crystal  space group  case  experiment  functional  workfunction [eV]
AlPt2Zr(10-11) slab  #194  terminated by half a layer of Al, with Zr beneath  -  r2SCAN  3.7
W2MoCoB3  Cmcm  (001) surface, ending in WB over Co  -  r2SCAN  4.0
Ge6Mn6Zr(10-10) slab  #191  terminated by 2 Ge, with 4 Mn beneath  -  r2SCAN  4.5
Ni4Pt(101) slab  #87  Ni-terminated, with Ni and Pt beneath  -  r2SCAN  4.5
ordered Hf0.25Zr0.75N(01-18) slab  #166  HfZr3N4-terminated, with HfZr3N4 beneath  -  r2SCAN  2.1
Cu2SmSn2(001) slab  #129  Sm-terminated, with Sn beneath  -  r2SCAN  3.0
Cu3Sn(0001) slab  #194  Cu3Sn-terminated, with Cu3Sn beneath  -  r2SCAN  4.7
CuNi3Y4(011) slab  #25  Ni-terminated, with Cu beneath  -  r2SCAN  3.7
PtTm2(010) slab  #62  PtTm2-terminated, with PtTm2 beneath  -  r2SCAN  3.3
B4CoMn3(012) slab  #6  terminated by 2 B, with MnCo beneath  -  r2SCAN  5.0
In2MgSn(001) slab  #99  Sn-terminated, with Mg beneath  -  r2SCAN  4.4
Hf(100) slab  #229  Hf-terminated, with Hf beneath  Hf (cubic, Im-3m): work function 3.53 eV (high-temperature phase, wire heated in vacuum, thermionic emission)  r2SCAN  3.2
CuIrMg3PdY3(11-20) slab  #174  Y-terminated, with Y and IrPdCu beneath  -  r2SCAN  3.0
In2LiRh(100) slab  #225  terminated by 2 In, with LiRh beneath  -  r2SCAN  4.1
ordered Ba0.5Sr0.5PdP(10-10) slab  #164  terminated by P (out of PdP), with Pd (out of PdP) and BaSr beneath  -  r2SCAN  4.5
Fe14GaMn(110) slab  #65  terminated by 4 Fe, with MnFe3 beneath  -  r2SCAN  4.0
CoCr4NiS8(100) slab  #216  Ni-terminated, with Cr2S4 beneath  -  r2SCAN  5.4
V5Te8  C2/m  (20-1) surface, ending in half a plane of V over Te  -  r²SCAN+rVV10  4.6
Bi4Sb3Te  Pm  (001) surface, ending in Bi over Bi and 2 Sb  -  r²SCAN+rVV10  3.9
Al8Cu4Eu(101) slab  #139  terminated by half a layer of Al, with EuCu2Al2 beneath  -  r2SCAN  3.9
BaFe2P2(103) slab  #139  Fe-terminated, with P beneath  -  r2SCAN  3.3
ruthenarsenite (AsRu)  -  (100) slab, As-terminated, with As beneath  -  r2SCAN  5.1
Ga2Ir3Y(11-21) slab  #191  terminated by half a layer of Ir, with YIr2Ga2 beneath  -  r2SCAN  4.6
CW2(11-21) slab  #162  terminated by half a layer of C, with 3 W beneath  CW2 (phase not stated): work function 4.58 eV (Richardson value, A = 190 A/cm2K2, thermionic emission)  r2SCAN  4.7
B2FeMn(100) slab  #38  FeB-terminated, with MnB beneath  -  r2SCAN  4.7
Co3GaTi2(0001) slab  #164  Co-terminated, with Ti beneath  -  r2SCAN  4.0
Y3HfN4  Cmmm  (010) surface, ending in YHfN2 over N  -  r2SCAN  1.9
AgCu4U(110) slab  #216  terminated by 2 Cu, with UCu2Ag beneath  -  r2SCAN  4.3
Al9Ir2(001) slab  #14  Ir-terminated, with 2 Al beneath  -  r2SCAN  4.4
GaPt2Sn(001) slab  #11  Sn-terminated, with 2 Pt beneath  -  r2SCAN  4.4
GaSn3Zr5(0001) slab  #193  Zr3Sn3-terminated, with Zr2Ga beneath  -  r2SCAN  4.1
Co5Ga(001) slab  #12  Co2Ga-terminated, with 3 Co beneath  -  r2SCAN  4.7